α-AlF3(01-12) at its sixfold site, reaction Al(N2H4)* + N2H4(g) → Al(N2H4)2* at a top Al atom (originally bonded to 6 F), 1.92 nm² cell by HSE06-D3(BJ)//r2SCAN+rVV10 (remark: not checked against measurements; a state may be metastable) → ligand uptake energy (negative = exothermic) -0.03 eV
Si3N4(0001) (β phase, NH2: 6.0 nm⁻², NH: 6.0 nm⁻²), C atom (in a molecule with no bond to the surface; bonded to 3 H and Hf) of intact adsorbed Hf(MeCp)2Me(OMe), coverage = 0.67/nm2 by r2SCAN ΔSCF on r2SCAN+rVV10 geometries (remark: not checked against measurements) → core-level C 1s binding-energy shift (relative to C bonded to 3 H and Hf in gaseous Hf(MeCp)2Me(OMe)) -0.92 eV, initial-state part of the C 1s shift (relative to C bonded to 3 H and Hf in gaseous Hf(MeCp)2Me(OMe)) -0.28 eV, final-state (screening) part of the C 1s shift (relative to C bonded to 3 H and Hf in gaseous Hf(MeCp)2Me(OMe)) -0.64 eV
a shorted capacitor of polar (Pca21) Hf0.5Zr0.5O2 (001) between Si-ended CoSi2(001) electrodes, 8 cation planes thick, ordered alloy, fluorite-type CoSi2 strained to fit the film, abrupt single-domain model, polarization counted from cubic fluorite, with 1/2 O removed and 1/2 F added for each outermost cation at its top interface, polarized away from the top interface by r2SCAN+rVV10 (remark: not checked against measurements; the electrode is strained by up to 5.1%; includes any change in the interface's reconstruction) → energy change from the stoichiometric interface (relative to O2 and F2 at 0 K, uncorrected) 0.54 eV per O replaced
4H-silicon carbide in P63mc, magnesium on the silicon site paired with phosphorus on the carbon site, lowest-energy configuration for each charge state by DFT-r2SCAN (remark: the spin is unsure; not checked against measurements) → relaxation volume in charge state +1 with the Fermi level at the valence band maximum 17.5 Å³, relaxation volume ΔV_rel of the +1 charge state, Fermi energy at the conduction band edge 17.9 Å³, slope of defect formation energy vs. (001) biaxial tensile strain, charge state +1, Fermi level at VBM -534 meV/%, lowest slope of formation energy vs. tensile strain among defect orientations, uniaxial stress along [100], charge +1, Fermi level at the valence band maximum -213 meV/%, max ∂E_form/∂ε for [100] uniaxial stress, tension positive, maximum taken over orientations, charge state q = +1, εF = VBM -213 meV/%
substoichiometric polar Pca2_1 ZrO2 with uncompensated oxygen vacancies occupying 1.56% of the O sublattice, (001) orientation, +2% equibiaxial strain, Zr32O63 simulation cell, homogeneous switching through the tetragonal (T) phase by r2SCAN+rVV10 (remark: not checked against measurements) → polarisation switching barrier 41.0 meV per formula unit, energy difference between the reversed and initial states at fixed dopant positions 0.1 meV per formula unit, Ps = ΔP/2 along the c axis 47.1 μC/cm2
θ-alumina in C2/m, hafnium on the aluminum site paired with a hydrogen interstitial defect, charge -1, Cs symmetry, local vibrational mode: the highest of 3 by RPBE at r2SCAN's lattice → harmonic wavenumber for a supercell of 100 lattice sites with single-k-point sampling 1700 cm-1
the gas-phase protolysis InCp + CH3CH2OH → In(CH3CH2O) + CpH by transition-state theory with Eckart tunneling on PBE0-D3(BJ)//ωB97X-D3(BJ) (remark: the same calculation in ωB97M-V missed its lab check on rates) → log₁₀ of the second-order rate constant (cm³ molecule⁻¹ s⁻¹) in the infinite-pressure limit at 100 °C -21.0, log₁₀ of the second-order rate constant (cm³ molecule⁻¹ s⁻¹) in the infinite-pressure limit at 200 °C -19.5, log₁₀ of the second-order rate constant (cm³ molecule⁻¹ s⁻¹) in the infinite-pressure limit at 300 °C -18.6, log₁₀ of the second-order rate constant (cm³ molecule⁻¹ s⁻¹) in the infinite-pressure limit at 400 °C -17.9
amorphous In-Ga-Zn oxide (In:Ga:Zn = 1:3:6), Ga atom (neighbours O at 1.88, 1.90 and 1.90 Å; H at 2.13 Å; nearest metal Zn at 2.72 Å; 1.7 Å from the defect) with the most spin in its sphere at an O vacancy with one H 2.3 Å away (charge 0; as H on metal; the missing O was bonded to 1 Ga and 2 Zn; the metals nearest to the vacant site are Ga at 1.7 Å, Zn at 1.8 Å, Zn at 2.2 Å, Zn at 2.6 Å and Ga at 3.2 Å) by LAK on r2SCAN geometries (remark: a learned potential made the glass; this form is never the stable one in HSE06) → s-orbital spin population in the atom's PAW sphere 0.122 electrons, p-electron spin moment of the atom within its PAW sphere 0.107 electrons, d-projected spin population within the atomic PAW sphere 0.002 electrons
Sb at an Zr site in a-Zr41Si11N48, mean across local environments, one per site by RPBE on r2SCAN geometries (remark: not checked against measurements; a learned potential made the glass; some hops differ from the host atom's; only 2 sites gave a value; sites were chosen for an easy hop of the host's atom) → Eb(solute–V_Zr), neighbouring pair, positive for attraction -0.57 eV, vacancy-hop activation energy relative to Zr self-diffusion (migration barrier difference minus binding energy) -1.18 eV
a Mo vacancy near the interface of amorphous HfO2 on monolayer MoS2, 3.0 Å into the monolayer MoS2 from interface 1, at a site bonded to 6 S by HSE06+D3(BJ) (remark: one site in one model; includes a wider rearrangement of the stack; the carrier is trapped on other atoms nearby; not converged with the cell's size; this method missed its lab check) → vertical +4 → +3 transition level above the valence band maximum of monolayer MoS2 0.32 eV, relaxation energy after the vertical transition from charge +4 to +3 0.15 eV, vertical +3 → +4 transition level above the valence band maximum of monolayer MoS2 -0.13 eV, relaxation energy after the vertical transition from charge +3 to +4 0.29 eV, ΔQ (+4/+3) 3.1 amu^½ Å
Ni3Si (trinickel silicide) in Pm-3m, chlorine interstitial defect, 1 bar Cl2 atmosphere, in the absence of compound formation by RPBE on rescaled r2SCAN geometries (remark: not checked against measurements; the small cell strains the interstitial, raising its energy) → common logarithm of the equilibrium Cl-to-host atom ratio in solid solution at 100 °C -87.6, common logarithm of the equilibrium Cl-to-host atom ratio in solid solution at 400 °C -50.3, common logarithm of the equilibrium Cl-to-host atom ratio in solid solution at 800 °C -32.9
H2O on Ir(211) with 14.6 preadsorbed F atoms per nm², in-plane cell area 1.09 nm² by rev-vdW-DF2 (remark: the layer has a lower arrangement that the search missed) → total net Bader charge summed over the adsorbate atoms 0.25 e, adsorption-induced work function change 0.13 eV, highest-frequency harmonic mode of the adsorbate 3219 cm-1
H_i near the a-ZrO2/a-Al2O3 interface, depth of 1.9 Å in amorphous ZrO2 from interface 2, 1 O neighbor(s) in charge state +1, 2 Zr neighbor(s) in charge state -1 by DFT-HSE06 (remark: one site in one model) → total spin magnetization in charge state +1 0.00 μB, shortest bond length of the H atom, to O, charge state +1 0.979 Å, IAO charge of the H atom, charge state +1 0.38 e
NH3-aided aqueous reaction of water with the SiGe model cluster SiH(GeH3)2-GeH3 that breaks the Si–Ge bond, adduct-free direct pathway, 1 M etchant, 3 added explicit waters by LC-ωPBE-D3(BJ)/SMD//B3LYP-D4 (remark: this method missed its lab check; the change with temperature is unreliable; ωB97M-V's barriers for Ge and SiGe are far above those from measured etch rates) → log10 of the per-bond transition state theory rate in s⁻¹ at 80 °C in 1 M etchant -0.8
Ti on Si's site near the interface of SiO2 on Si0.75Ge0.25(001) strained to Si, 1.3 Å into the amorphous SiO2 from interface 1, at a site bonded to 4 O, Fermi level at the VBM of Si0.75Ge0.25, against hcp Ti and Si by DFT-HSE06 (remark: one site in one model; a hybrid's energy for a metal is a doubtful reference; not checked against measurements) → ΔEf, charge state 0 -0.75 eV
PbZrO3 in Pbam, Bi on Pb's site, on the 4h site with 8 O neighbours at a mean 2.73 Å, with the pure elements as reservoirs by r2SCAN with HSE06 band edges (remark: not checked against measurements) → formation energy with the Fermi level at midgap 0.35 eV, most stable charge state with the Fermi level at midgap 1 e